DFT results

According to r2SCAN, O-site N with added H close to the a-Al2O3/a-InGaZnO4 interface (within non-crystalline InGaZnO4, 6.6 Å from interface no. 2) (remark: one site in one model; shallow levels aren't counted; the passivant doesn't stay bonded at the defect; includes a wider rearrangement of the stack; a more oxidized form may be more stable; its depth differs with its charge) has a thermodynamically stable charge state with EF at the valence band maximum of amorphous InGaZnO4 of 6 e and a q(EF = E_CBM), a-InGaZnO4 of 0.00 e.

According to TASK, C on O's site near the interface of amorphous SiO2 on amorphous InGaZnO4 (1.2 Å into the amorphous SiO2 from interface 1) (remark: one site in one model; shallow levels aren't counted; includes a wider rearrangement of the stack; its depth differs with its charge) has a thermodynamically stable charge state with EF at the valence band maximum of amorphous InGaZnO4 of 6 e and a q(EF = E_CBM), a-InGaZnO4 of -1 e.